crystal & space group & theory & remark & formation energy per atom [eV atom⁻¹] & measured \\
\hline
rhombohedral Cd6 Hg1 Te7 & R3m, no. 160 & WC & doubtful: it includes the strain energy of another functional's geometry & -0.22 & - \\
tetragonal Br5 Rb2 S1 Ta1 & I4mm, no. 107 & HSE06 & - & -1.49 & - \\
orthorhombic Ag1 Li2 Sr1 & Cmcm, no. 63 & HSE06 & - & -0.14 & - \\
LiZrPdIn & P4/nmm & MACE-MPA-0 (machine-learned potential) & - & -0.38 & - \\
NbRh & P4/mmm & RPA@r2SCAN & doubtful: it includes the strain energy of another functional's geometry & -0.43 & - \\
tetragonal In1 O1 S2 Y1 & P4/nmm, no. 129 & LAK & doubtful: it includes the strain energy of another functional's geometry & -2.15 & - \\
NbRe2S3Se3 & P3m1 & PET-OMat-S (machine-learned potential) & doubtful: it includes the strain energy of another functional's geometry & -0.42 & - \\
rhombohedral Mn4 O12 Sr1 V3 & R$\bar{3}$, no. 148 & PBE+U & - & -2.25 & - \\
orthorhombic B4 Mn2 Nb1 & Immm, no. 71 & PET-OMat-S (machine-learned potential) & - & -0.58 & - \\
PtPdAgGa & P4mm & PET-OMAD-S (machine-learned potential) & - & -0.43 & - \\
rhombohedral Hf1 N2 Ti1 & R$\bar{3}$m, no. 166 & r²SCAN & - & -1.97 & - \\
VO & F-43m & RPA@r2SCAN & not the ground state & -1.69 & VO (face-centred cubic, Fm-3m): formation enthalpy -431.8 kJ/mol (298 K) \\
hexagonal Ca1 I1 N1 Sr1 & P6$_3$mc, no. 186 & r²SCAN & - & -1.41 & - \\
tetragonal P1 Pb1 Pd5 & P4/mmm, no. 123 & MS2 & - & -0.40 & - \\
orthorhombic Fe1 P1 Ta1 & Pnma, no. 62 & r²SCAN & - & -0.72 & - \\
wurtzite-derived BeSiN$_2$ & - & PET-OMAD-S (machine-learned potential) & - & -1.37 & - \\
CuPdSn6 & R-3 & SG4 & - & -0.16 & - \\
Sr2CdO3 & I4/mmm & RPA@r2SCAN & - & -2.42 & - \\
monoclinic Ba1 Cd2 Se4 Tl2 & C2/m, no. 12 & vdW-DF-cx & doubtful: it includes the strain energy of another functional's geometry & -0.85 & - \\
tetragonal Ag1 Ge1 Zr1 & P4/nmm, no. 129 & MS2 & - & -0.56 & - \\
Li2InNiF8 & Cmmm & rev-vdW-DF2 & - & -2.45 & - \\
In3AlN3As & Pm & PET-OMat-S+D3(BJ) (machine-learned potential) & - & -0.23 & - \\
Mg2Zn3Se4Te & Imm2 & PBEsol & - & -0.80 & - \\
MoPt5Cu4 & P4/mmm & LDA & doubtful: it includes the strain energy of another functional's geometry & -0.17 & - \\
monoclinic Al5 N2 Sb3 & Cm, no. 8 & optPBE-vdW & doubtful: it includes the strain energy of another functional's geometry & -0.42 & - \\
chalcopyrite CuInTe$_2$ & - & SCAN & - & -0.32 & formation enthalpy -107.1 kJ/mol \\
tetragonal Ba5 O1 S1 Sb2 & P4/mmm, no. 123 & PBEsol+D3(BJ) & - & -1.81 & - \\
Co3Pt3NiSn & Amm2 & SevenNet-l3i5 (machine-learned potential) & - & -0.14 & - \\
orthorhombic Ag1 Cu3 In2 & Amm2, no. 38 & PET-OMAD-S (machine-learned potential) & - & 0.05 & - \\
tetragonal As3 Ga1 In3 Sb1 & P4/mmm, no. 123 & PET-OMAD-S (machine-learned potential) & - & 0.01 & - \\
monoclinic Bi3 Fe2 O9 Sc1 & C2/m, no. 12 & PBEsol & - & -1.49 & - \\
TiRuNiSi3 & Pm & HSE06 & - & -0.58 & - \\